First-principles data

When a top La atom (originally bonded to 8 Cl) carrying 1 SCH3 (the surface has 1 Cl fewer) on LaCl3(10-10) (1.96 nm² supercell) is calculated with r2SCAN+rVV10, the atoms-in-molecules (AIM) Bader charge of La is 2.12 e, the summed ligand Bader charge is -0.58 e, the La atom outward displacement is 0.02 angstrom, the shortest surface bond of the La atom is 2.89 angstrom and the remaining back-bond count of the La atom to the surface is 7.
When one Al adatom on Al(111) with substitutional Ir at x = 0.25 in the first atomic layer is calculated with r2SCAN+rVV10 (remark: a lower site may have been missed; the adatom is metastable, as it's lower once it enters or rearranges the surface; the added element's arrangement is assumed), the adatom–Al bond length (shortest) at the most stable site is 2.69 angstrom, the elevation above the unadsorbed surface's outermost atom at the energetically lowest site is 2.19 angstrom and the absolute Hirshfeld spin moment of the adatom at its most stable site is 0.00 μ_B.
We ran DFT (PBEsol) on Zn at the coincidence interface of Ru(0001) with N-terminated wurtzite AlN(000-1) (one solute atom per 0.76 nm², matched at 4:3 surface cells, rotated by 30°, AlN strained by 0.5% and 0.5%) (remark: not checked against measurements; an idealized interface, with no sites tried inside the AlN) and found that its minimum segregation energy over all sites, relative to a substitutional site in bulk Ru (negative if bound) is -0.85 eV.
When CHC(C)CHO(ads) on Ir(100) is calculated with rev-vdW-DF2 (remark: this method missed its lab check), the formation energy relative to CH4(g), H2O(g) and H2(g) is 4.89 eV.
We ran hybrid DFT (HSE06) on a tantalum-for-silicon substitution (Ta_Si) in HfSiO4 in I41/amd (atoms exchanged with reservoirs of the pure elements) (remark: a hybrid suits this metal reservoir poorly; not checked against measurements) and found that its formation energy with the Fermi level at midgap is 2.13 eV, its ground-state defect charge for E_F − E_V = E_g/2 is 1 e, its E_form at the VBM (q = +1) is -1.49 eV, its E_form at the VBM (q = 0) is 3.77 eV, its E_form at the VBM (q = -3) is 22.78 eV and its E_form at the VBM (q = -4) is 29.15 eV.
We ran binary-encounter-Bethe (BEB) theory on Hartree-Fock orbitals with an ωB97M-V threshold on gaseous Zn(allyl)Me (name: (allyl)(methyl)zinc) (remark: this method missed its lab check) and found that its peak electron-impact total ionization cross section (TICS) is 13.5 Å².
We ran hybrid DFT (HSE06) on a boron-for-germanium substitution (B_Ge) in quartz-type GeO2 (net magnetization 2 μB (q = +1), 1 μB (q = 0), metastable geometry for q = 0) (remark: the same atoms are lower as another defect; such values missed their lab check) and found that its emission FWHM at 0 K for electron capture in charge state +1 is 0.48 eV.
We ran DFT (r2SCAN) on cadmium in an interstitial position (Cd_i) in HfN in Fm-3m (remark: not checked against measurements; it pushes an atom of N off its site) and found that its solution energy of Cd relative to bulk Cd is 12.37 eV.
We ran harmonic transition-state theory on RPBE//rev-vdW-DF2 on Cl elimination from adsorbed SiHCl3 to adsorbed SiHCl2 on Si-terminated PtSi(011) (lattice axes b < a < c) carrying 5.1 F/nm² (supercell area of 1.58 nm²) (remark: the reactant is unbound in this method, so this means little) and found that its log10 k_fwd (s⁻¹) at 200 °C is -15.5, its log10 k_fwd (s⁻¹) at 300 °C is -10.8 and its log10 k_fwd (s⁻¹) at 400 °C is -7.4.
When the recoil ejection of AlCl2 from the surface of reconstructed OH-terminated amorphous Al2O3 surface after OH-to-Cl exchange at 5.4 nm⁻² (COM kick to AlCl2 along the outward normal, E_recoil = 23.68 eV, 2 Al-O bonds to slab, group's Al at depth 1.77 Å from topmost atom, A_cell = 1.11 nm², T = 0 K, one run) is calculated with r2SCAN molecular dynamics (remark: a learned potential made the glass), the greatest atomic displacement in the substrate at the instant the recoiling AlCl2 escapes is 2.03 angstrom.
When interstitial O in V2N in P-31m (another low site, O takes a site of N and pushes that atom out, O next to 6 V and 1 N, host N displaced off the lattice sites, 0.17 Å from the nearest ideal N site) is calculated with PBEsol on rescaled r2SCAN geometries (remark: not checked against measurements), the energy relative to the most stable r2SCAN site (O with 6 V and 2 N neighbors) excluding zero-point energy is 0.07 eV.
When an aluminum–aluminum defect pair (Al_Si–Al_Si) in 4H-SiC in P63mc (4H polytype, charge -1, spin 1/2, on the hexagonal site of Si and the hexagonal site of Si, about Cs symmetry, nucleus: Si with 4 C at 1.87 to 1.90 Å, 4.77 Å from the atom with the most spin, mean of 2 alike) is calculated with hybrid DFT (HSE06) (remark: rough, as it's sensitive to the k-mesh; the isotropic part lacks core polarization), the A_iso(²⁹Si) is 16.2 MHz and the A_dip(²⁹Si) (A∥ = A_iso + 2A_dip) is -3.08 MHz.